Simulation summary

## CrPt3Te8 (C2/m, #12)
r2SCAN+rVV10 results
bulk modulus B: 47 GPa

## Ti5Ba6OS15 (C222_1, #20)
r²SCAN results
bulk modulus B: 51 GPa

## CuPtHfSc (F-43m, #216)
r²SCAN results
bulk modulus B: 146 GPa

## TiMg4N4 (P-1, #2)
r²SCAN results
bulk modulus B: 132 GPa

## Co2SrGeP (I4mm, #107)
r²SCAN results
bulk modulus B: 86 GPa

## Co3Ir2 (C2/m)
r²SCAN results
bulk modulus B: 214 GPa

## AlZnNi4Hf2 (P-3m1, #164)
r²SCAN results
bulk modulus B: 168 GPa

## Ga2Ag4La (Cmmm, #65)
r²SCAN results
bulk modulus B: 86 GPa

## AgAlSnSe4 (Imma)
r²SCAN results
bulk modulus B: 64 GPa

## Ni3P2Se8 (P-3m1, #164)
r2SCAN+rVV10 results
bulk modulus B: 21 GPa

## Co2MnHf (Fm-3m, #225)
r²SCAN results
bulk modulus B: 167 GPa

## FeCaC (P4/nmm, #129)
r2SCAN+rVV10 results
bulk modulus B: 64 GPa

## Y2OSe2 (Pnma, #62)
r²SCAN results
bulk modulus B: 74 GPa

## La3YIn2 (Pmc21)
r²SCAN results
bulk modulus B: 43 GPa

## Al3PdY (Pnma, #62)
r²SCAN results
bulk modulus B: 99 GPa

## Zn3Rh2Ca (P6/mmm, #191)
r²SCAN results
bulk modulus B: 110 GPa

## Ga3Au4La2Ge (P-4m2, #115)
r²SCAN results
bulk modulus B: 101 GPa

## Mn2HfB2 (I4/mmm, #139)
r²SCAN results
bulk modulus B: 182 GPa

## AlTi3N2 (P63/mmc)
r²SCAN results
bulk modulus B: 194 GPa

## Al2Zn15Sr2 (R-3m, #166)
r²SCAN results
bulk modulus B: 74 GPa

## CoMg2F6 (R3, #146)
r2SCAN+U results
bulk modulus B: 67 GPa

## La2SnO5 (Pbam)
r²SCAN results
bulk modulus B: 160 GPa

## PtBa2Si (R3m, #160)
r2SCAN+rVV10 results
bulk modulus B: 19 GPa

## Al2Pt2PdMnTi2 (P-4m2, #115)
r²SCAN results
bulk modulus B: 158 GPa